| formula | space group | case | functional | remark | result |
|---|---|---|---|---|---|
| GeN2H4F2 | C2/m | - | r2SCAN+D4 | - | volume 8 Å^3/atom |
| Zr3La2CaSr2O12(100) | P1 | - | r2SCAN meta-GGA | - | surface formation energy 1.2 J/m^2 |
| Ca2YNbO6 | P21/c | - | HSE06 hybrid DFT | - | theoretical smallest valence-to-conduction band separation at the same k-point 5.18 eV; mass density 4.57 g/cm³; energy above the lowest-energy combination of other phases 11 meV/atom |
| Nb2N3 | Pnma | - | G0W0@r2SCAN | - | excited-electron lifetime at 2 eV from one-shot GW 6.6 fs; electron IMFP at 2 eV (G0W0) 1.7 nm; electron IMFP at 5 eV (G0W0) 0.5 nm; inelastic lifetime τ of 2 eV holes in the G0W0 approximation 9.1 fs; inelastic mean free path (IMFP) of 2 eV holes from G₀W₀ 2.4 nm |
| BaSr2O3 | P-3m1 | - | HSE06 hybrid DFT | - | ΔEf -2.7 eV/atom |
| CoFe8 | R-3 | - | r2SCAN meta-GGA | - | net spin moment 2.6 Bohr magnetons per atom |
| NpCdO4 | C2/m | - | r2SCAN meta-GGA | - | volume 13 Å^3/atom |
| Nb2VC2 | C2/c | - | r2SCAN meta-GGA | - | modulus of elasticity in shear 116 GPa; Young's modulus E 298 GPa |
| Sc4In2O | I4/mmm | (001) surface | r2SCAN meta-GGA | - | electron work function 3.6 eV |
| Al3ZnSr2(20-1) | Cm | - | r2SCAN meta-GGA | - | surface formation energy 0.6 J/m^2 |
| Zn4OS3 | P-43m | - | HSE06 hybrid DFT | - | lattice thermal conductivity (LTC) along the highest-LTC direction, HSE06-BTE, 300 K 21.01 W/m-K |
| InCo2Zr2 | P4/mbm | gap: HSE06, wavelength: 365, period: 100, width: 30, height: 150 | Meep, on r2SCAN | - | wire grid polarizer contrast ratio at 365 nm 34.2 dB; wire-grid transmittance T at λ = 365 nm 67 % |
| CdTi3C2 MAX phase | - | - | r2SCAN meta-GGA | - | ΔEf -0.8 eV/atom |
| Cr3GaC2 | P63/mmc | - | DFT (PBEsol) | - | maximum on-site magnetic moment 0.63 μB; magnetic polarization J 0.29 T; unsigned degree of spin polarisation at EF 7 %; energy change from FM to the most stable non-FM ordering 5 meV per magnetic atom |
| Cd2CaSe3 | Imm2 | - | r2SCAN+rVV10 | - | ΔEf -1.1 eV/atom |
| Ti2SnO6 | P-31m | gap: G0W0, wavelength: 800, thickness: 500 | an independent-particle absorption spectrum (r2SCAN+rVV10, shifted to G0W0's gap) | - | theoretical blueshift of the optical absorption onset from the electronic band gap 0.70 eV; n(800 nm) 2.29; birefringence (λ = 800 nm) 0.145 |
| OsLiGe4 | I4/mcm | - | r2SCAN meta-GGA | - | bulk modulus B 104 GPa |
| SmSbS | P4/nmm | - | r2SCAN meta-GGA | 4f moments left out | net spin moment 0.0 Bohr magnetons per atom |
| Zn2Na3SbO6(131) | C2/m | - | r2SCAN meta-GGA | - | ionization potential (IP) 5.0 eV |
| Ir3Ge2 | Cmcm | - | r2SCAN meta-GGA | - | volume 15 Å^3/atom |
| In4HgTe2Se | P2/m | - | r2SCAN+rVV10 | - | current spin polarization (I_maj − I_min)/(I_maj + I_min) 0.00 %; root mean square Fermi velocity 6.70 10⁵ m/s; smallest unscreened plasma frequency for any polarisation direction 3.76 eV; resistivity–mean free path product 22.1 10⁻¹⁶ Ω m²; resistivity times electron mean free path along the axis where the product is smallest 19.6 10⁻¹⁶ Ω m²; resistivity × electron MFP, worst axis 23.9 10⁻¹⁶ Ω m² |
| UYB8 | Cmmm | - | r2SCAN meta-GGA | - | volume 10 Å^3/atom |
| Ho2LaS4 | Cmcm | - | r2SCAN meta-GGA | - | bulk modulus B 81 GPa |
| SnMg3Cs2P4 | Cm | - | r2SCAN+rVV10 | - | net spin moment 0.0 Bohr magnetons per atom |
| ordered InAs0.5P0.5(211) | I-42d | - | r2SCAN+rVV10 | - | surface formation energy 0.9 J/m^2 |
| YGe3(150) | Cmcm | - | DFT (PBEsol) | - | surface formation energy 1.0 J/m^2 |
| NbHf2C | R-3m | - | r2SCAN meta-GGA | - | net spin moment 0.0 Bohr magnetons per atom |
| SiSe2 | I-42d | - | r2SCAN meta-GGA | - | bulk modulus B 24 GPa |
| Zn2SrN2 | P-3m1 | temperature: 300, grain: 1 | r2SCAN meta-GGA | - | phonon thermal conductivity along the c axis at 300 K from r2SCAN Boltzmann transport calculations 8.92 W/m-K |
| ErGeH | Cmcm | - | r2SCAN+rVV10 | - | ΔEf -0.8 eV/atom |
| FeB-type TiSi | Pnma | - | DFT (PBEsol) | - | phonon-limited resistivity along the most conductive direction at 300 K 19.48 μΩ cm; ρ_max/ρ_min over crystal directions 1.02; phonon-limited electrical resistivity at 77 K from the Ziman formula 1.49 μΩ cm; phonon-limited temperature coefficient of resistivity α (300 K) 0.421 % per K; Drude relaxation time at 300 K 41.1 fs; Drude plasma frequency ωp from PBEsol 2.46 eV |
| rooseveltite (BiAsO4) | - | - | r2SCAN with independent particles and HSE06's gap, at 589 nm | - | birefringence at 589 nm (if below the direct band gap) 0.078; refractive index at 589 nm (for photon energies below the direct gap) 2.10 |